First-principles data

At the r2SCAN level, LuAl3O6 (Pbca) shows a cell volume per atom of 10.8 Å³/atom.

According to r²SCAN+U, GaO (Pbca) (no spin) has a cell volume per atom of 14.3 Å³/atom.